## SiO2/Si(001), O atom (bonded to 1 H at 1.00 Å and 1 Si at 1.59 Å with an angle of 117°; 3.3 Å from the defect's centre; 4.0 Å into the amorphous SiO2 from the interface) at a Si dangling bond (backed by three O) with added S (charge -1; 2.9 Å into the amorphous SiO2 from the interface) in a stack
r2SCAN ΔSCF on HSE06 geometries results
remark: atoms' shifts narrowly missed their lab check; one small model of the interface
O 1s core-level shift relative to the same atom in the defect-free structure: -1.66 eV

## monoclinic zirconium oxide, Nb–Hf defect pair (Nb_{Zr}–Hf_{Zr}), charge +1, atom: O with 1 Hf at 2.15 Å, 2 Zr at 2.18 to 2.27 Å and 1 Nb at 2.28 Å, 2.2 Å from the defect
r2SCAN ΔSCF results
remark: such values missed their lab check
O 1s core-level shift relative to the same site in the perfect crystal: 0.13 eV
O 1s core-level binding energy shift relative to the average over O sites in the perfect crystal: 0.36 eV
initial-state contribution to the O 1s core-level shift relative to the same site in the perfect crystal: 0.18 eV
screening contribution to the O 1s binding-energy shift with respect to the corresponding site in the pristine crystal: -0.05 eV

## a-InZnO (In:Zn = 1:5), O atom (of those within 4 Å) whose 1s level changes most at an O vacancy holding one H (charge -1; with two electrons trapped on metals)
r2SCAN ΔSCF results
remark: not checked against measurements; a learned potential made the glass; without the cell's charged background, about 0.2 eV higher per unit of positive charge; most sites may ionize in a larger cell; some sites include a lasting rearrangement of the glass; most sites are probably less stable than at charge +1
O 1s BE shift vs. the defect-free film's O mean (average of 19 sites): -0.39 eV
O 1s binding energy minus its mean over O atoms in the defect-free film, lowest of 19 sites: -0.79 eV
highest of 19 site-resolved oxygen 1s binding-energy shifts, with the oxygen mean in the defect-free film taken as zero: 0.20 eV
chemical shift of the O 1s binding energy with respect to its average in the defect-free film, averaged over the 4 O atoms bound to 2 In and 2 Zn: -0.53 eV
chemical shift of the O 1s binding energy with respect to its average in the defect-free film, averaged over the 7 O atoms bound to 1 In and 3 Zn: -0.33 eV
O 1s XPS binding-energy shift from the element's average in the defect-free film (mean over the 6 sites 4-fold coordinated by Zn): -0.29 eV

## bare monoclinic HfO2(001), O atom (bonded to C, and to 2 Hf of the surface) of intact adsorbed Mo(CO)6, coverage 0.95 per nm²
PBEsol ΔSCF on r2SCAN+rVV10 geometries results
remark: not checked against measurements; the surface is metastable, as it has a lower form; a bond of the surface opens
shift in O 1s binding energy from O bonded to C in gaseous hexacarbonylmolybdenum: -2.40 eV

## amorphous InGaZnO4 of low density (5.24 g/cm³), O atom (of those within 4 Å) whose 1s level changes most at an O vacancy holding one H (charge -1; with two electrons trapped on metals)
LAK ΔSCF on r2SCAN geometries results
remark: not checked against measurements; a learned potential made the glass; without the cell's charged background, about 0.2 eV higher per unit of positive charge; some sites may ionize in a larger cell; some sites include a lasting rearrangement of the glass; most sites are probably less stable than at charge +1
chemical shift of the O 1s binding energy with respect to its average in the defect-free film, averaged over the 4 O atoms bound to 2 In and 2 Zn: -0.44 eV
mean O 1s core-level binding-energy shift over the 5 sites bonded to 1 In, 1 Ga and 1 Zn (relative to the O mean in the defect-free film): -0.38 eV

## amorphous SiO2 sandwiched between TiN(001) electrodes with 1.7 additional O atoms/nm², O atom (bonded to 2 Si at 1.57 to 1.59 Å with an angle of 154°; 2.5 Å from the defect's centre; 3.4 Å into the amorphous SiO2 from the electrode's outer plane) at interstitial O (1.8 Å into the amorphous SiO2 from the electrode's outer plane) in a stack
LAK ΔSCF on r2SCAN geometries results
remark: atoms' shifts narrowly missed their lab check; one small model of the interface; the shift's zero is unsure by a few tenths of an eV
O 1s core-level shift (CLS) referenced to the average binding energy 3 to 5.5 Å from the metal in amorphous SiO2 with the defect absent: -0.36 eV

## bare Mo(110), O atom (bonded to C and Ti) of intact adsorbed Ti(OiPr)4, coverage 0.65 per nm²
PBEsol ΔSCF on r2SCAN+rVV10 geometries results
remark: not checked against measurements; the hole is probably overscreened in this small cell; a charge-transfer final state, so the main line may lie higher
core-level O 1s binding-energy shift (relative to O bonded to C and Ti in gaseous Ti(OiPr)4, after adding the adsorbate-free surface's work function): -0.03 eV

## a-InGaZnO (In:Ga:Zn = 2:1:3), O atom (neighbours Zn at 1.98 Å (which has 3 O), In at 2.09 Å (5 O), In at 2.18 Å (6 O), In at 2.18 Å (4 O); 2.59 Å from the defect) at an O vacancy holding one H (charge +1; as H on metal; the missing O was bonded to 2 In and 2 Zn; nearest metals Zn at 1.8 Å, In at 2.0 Å, In at 2.5 Å, Zn at 2.7 Å and In at 3.5 Å)
r2SCAN ΔSCF results
remark: not checked against measurements; a learned potential made the glass; without the cell's charged background, about 0.2 eV higher per unit of positive charge
O 1s core-level binding energy shift relative to the O average in the defect-free film: 0.07 eV

## rhombohedral lanthanum aluminum oxide [R-3c], vacancy–N defect pair (Va_{O}–N_{O}), charge -1, atom: O with 2 Al at 1.88 to 1.92 Å and 4 La at 2.52 to 2.81 Å, 2.7 Å from the defect
r2SCAN ΔSCF results
remark: such values missed their lab check
ΔBE(O 1s) vs. defect-free bulk: -0.23 eV
O 1s BE shift due to initial-state effects, relative to the perfect lattice: -0.21 eV
final-state contribution to the O 1s core-level shift relative to the perfect crystal: -0.02 eV

## a-InGaZnO (In:Ga:Zn = 2:3:1), O atom (neighbours Ga at 1.84 Å (which has 4 O), In at 2.17 Å (5 O), In at 2.45 Å (5 O), In at 2.47 Å (6 O); 2.49 Å from the defect) at an O vacancy holding two H (charge 0; as two H on metals; the missing O was bonded to 1 In and 2 Ga; nearest metals Ga at 1.8 Å, In at 2.2 Å, Ga at 2.4 Å, Ga at 3.4 Å and Ga at 3.8 Å)
HSE06 ΔSCF on r2SCAN geometries results
remark: not checked against measurements; a learned potential made the glass
O 1s core-level binding energy shift relative to the O average in the defect-free film: -0.44 eV

## rutile TiO2 [P42/mnm], Pd on Ti's site, charge 0, atom: O with 2 Ti at 1.94 to 1.97 Å and 1 Pd at 1.99 Å, 2.0 Å from the defect
r2SCAN ΔSCF results
remark: such values missed their lab check
ΔBE(O 1s) vs. defect-free bulk: 0.16 eV
O 1s BE shift due to initial-state effects, relative to the perfect lattice: 0.39 eV
final-state contribution to the O 1s core-level shift relative to the perfect crystal: -0.23 eV

## a-GaZnO (Ga:Zn = 1:5), O atom (neighbours Zn at 1.82 Å (which has 4 O), Zn at 1.88 Å (4 O), Zn at 1.92 Å (4 O); 3.14 Å from the defect) at an O vacancy holding one H (charge +1; as H on metal; the missing O was bonded to 4 Zn; nearest metals Zn at 1.8 Å, Zn at 1.9 Å, Zn at 2.6 Å, Zn at 2.7 Å and Zn at 3.1 Å)
LAK ΔSCF on r2SCAN geometries results
remark: not checked against measurements; a learned potential made the glass; without the cell's charged background, about 0.2 eV higher per unit of positive charge
O 1s core-level binding energy shift relative to the O average in the defect-free film: -0.63 eV

## β-Ga2O3 [C2/m], Ca on Ga's site next to Li on Ga's site, charge -1, on the Ga site with 4 O at 1.84 to 1.87 Å and the Ga site with 6 O at 1.94 to 2.07 Å, atom: O with 1 O at 1.50 Å, 1 Li at 1.92 Å, 1 Ga at 2.01 Å and 1 Ca at 2.36 Å, 1.9 Å from the defect
HSE06 ΔSCF on r2SCAN geometries results
remark: such values missed their lab check
O 1s core-level shift relative to the same site in the perfect crystal: 1.35 eV
O 1s core-level binding energy shift relative to the average over O sites in the perfect crystal: 1.12 eV

## a-InGaZnO (In:Ga:Zn = 3:1:1), O atom (neighbours Ga at 1.94 Å (which has 4 O), Zn at 2.06 Å (4 O), In at 2.20 Å (5 O), In at 2.40 Å (5 O); 2.63 Å from the defect) at an O vacancy (charge +2; the missing O was bonded to 3 In; nearest metals In at 2.2 Å, In at 2.5 Å, In at 3.1 Å, Ga at 3.5 Å and In at 3.5 Å)
LAK ΔSCF on r2SCAN geometries results
remark: not checked against measurements; a learned potential made the glass; without the cell's charged background, about 0.2 eV higher per unit of positive charge
O 1s core-level binding energy shift relative to the O average in the defect-free film: 0.63 eV

## a-InGaZnO (In:Ga:Zn = 1:1:2), O atom (of a hydroxyl; neighbours Zn at 1.98 Å (which has 4 O), In at 2.27 Å (5 O), In at 2.31 Å (5 O); H at 0.988 Å; 0.99 Å from the defect) at two interstitial H from a split H2 (charge 0; as one H on metal and a hydroxyl; the metals nearest to either H are Zn at 1.6 Å, Zn at 2.5 Å, In at 2.6 Å, In at 2.6 Å and In at 2.8 Å)
HSE06 ΔSCF on r2SCAN geometries results
remark: a learned potential made the glass
O 1s core-level binding energy shift relative to the O average in the defect-free film: 0.98 eV

## a-InGaZnO (In:Ga:Zn = 3:2:1), O atom (neighbours Ga at 1.91 Å (which has 5 O), In at 2.12 Å (6 O), In at 2.22 Å (6 O), In at 2.45 Å (6 O)), quenched, defect-free, sample ID 7
r2SCAN ΔSCF results
remark: not checked against measurements; a learned potential made the glass
O 1s core-level binding energy shift relative to the O average in the defect-free film: -0.17 eV

## α-quartz silicon dioxide [P3_221], Mg–Ga defect pair (Mg_{Si}–Ga_{Si}), charge -1, atom: O with 1 O at 1.52 Å, 1 Ga at 1.97 Å and 1 Mg at 1.98 Å, 2.0 Å from the defect
r2SCAN ΔSCF results
remark: such values missed their lab check; less sure, as charge may have moved towards the hole
ΔBE(O 1s) vs. defect-free bulk: -0.05 eV
final-state contribution to the O 1s core-level shift relative to the perfect crystal: -1.02 eV

## a-InZnO (In:Zn = 2:1), O atom (of a hydroxyl; neighbours Zn at 2.02 Å (which has 4 O), Zn at 2.09 Å (4 O), In at 2.33 Å (6 O); H at 0.967 Å; 0.97 Å from the defect) at interstitial H (charge +1; as a hydroxyl; nearest metals Zn at 2.4 Å, Zn at 2.5 Å, Zn at 2.5 Å, In at 2.8 Å and Zn at 2.9 Å)
LAK ΔSCF on r2SCAN geometries results
remark: a learned potential made the glass; without the cell's charged background, about 0.2 eV higher per unit of positive charge
O 1s core-level binding energy shift relative to the O average in the defect-free film: 2.20 eV

## a-InGaZnO (In:Ga:Zn = 2:1:2), O atom (neighbours Zn at 2.00 Å (which has 4 O), Zn at 2.08 Å (6 O), In at 2.11 Å (5 O), In at 2.16 Å (5 O); 2.46 Å from the defect) at an O vacancy (charge +2; the missing O was bonded to 2 In and 1 Zn; nearest metals In at 2.3 Å, Zn at 2.6 Å, Zn at 2.8 Å, In at 2.9 Å and Zn at 3.2 Å)
LAK ΔSCF on r2SCAN geometries results
remark: not checked against measurements; a learned potential made the glass; without the cell's charged background, about 0.2 eV higher per unit of positive charge
O 1s core-level binding energy shift relative to the O average in the defect-free film: 0.21 eV

## bare (10-10) face of GaN, O atom (bonded to H and C; donating an H bond to N) of intact adsorbed HCOOH, surface coverage 1.01 nm⁻²
r2SCAN ΔSCF on r2SCAN+rVV10 geometries results
remark: not checked against measurements; at best metastable, as a reacted form is lower
change in oxygen 1s binding energy from that of oxygen bonded to hydrogen and carbon in HCOOH vapor: -3.89 eV
initial-state contribution to the O 1s core-level shift relative to O bonded to H and C in gaseous HCOOH: -1.74 eV
final-state effect on the O 1s CLS relative to gaseous HCOOH (O bonded to H and C): -2.15 eV

## a-GaZnO (Ga:Zn = 2:1), O atom (neighbours Ga at 1.85 Å (which has 4 O), Ga at 1.87 Å (5 O), Zn at 1.98 Å (4 O); 3.85 Å from the defect) at interstitial H (charge -1; as H on metal; nearest metals Ga at 1.6 Å, Ga at 2.0 Å, Ga at 2.5 Å, Ga at 3.1 Å and Zn at 3.4 Å)
HSE06 ΔSCF on r2SCAN geometries results
remark: not checked against measurements; a learned potential made the glass; usually not the lowest form at this charge; without the cell's charged background, about 0.2 eV higher per unit of positive charge
O 1s core-level binding energy shift relative to the O average in the defect-free film: -0.34 eV

## amorphous Al2O3 on an amorphous InGaZnO4 substrate, O atom (bonded to 1 Ga at 1.81 Å, 1 In at 2.06 Å and 1 Zn at 2.08 Å; 4.4 Å from the defect's centre; 4.9 Å into the amorphous InGaZnO4 from the interface) at a Ga vacancy with added 2 H (charge +1; 2.0 Å into the amorphous InGaZnO4 from the interface) in a stack
PBEsol ΔSCF on HSE06 geometries results
remark: atoms' shifts narrowly missed their lab check; one small model of the interface; includes a wider rearrangement of the stack
O 1s core-level shift relative to the same atom in the defect-free structure: 0.18 eV
initial-state contribution to the O 1s core-level shift relative to the same atom without the defect: 0.08 eV
O 1s chemical shift due to final-state effects, relative to the same atom in the defect-free system: 0.10 eV

## ZnO(10-10) (wurtzite), hydroxylated, with 3.0 terminal OH/nm², 3.0 bridging OH/nm² and 3.0 H2O/nm², O atom (in C9H21O3Ti; bonded to C and Ti; accepting an H bond from O; one of 3 alike) of the adsorbed product of the step O-H* + Ti(OiPr)4 → O-Ti(OiPr)3* + iPrOH, surface coverage 0.75 nm⁻²
HSE06 ΔSCF on r2SCAN+rVV10 geometries results
remark: not checked against measurements; the product may have lower forms
ΔE_B O 1s vs. gas-phase Ti(OiPr)4 O bonded to C and Ti: -0.45 eV

## amorphous In-Zn oxide (In:Zn = 5:1), O atom (neighbours Zn at 1.91 Å (which has 4 O), Zn at 1.94 Å (5 O), In at 2.07 Å (5 O), In at 2.34 Å (6 O)), defect-free, quenched sample 5
HSE06 ΔSCF on r2SCAN geometries results
remark: not checked against measurements; a learned potential made the glass
O 1s core-level binding energy shift relative to the O average in the defect-free film: 0.08 eV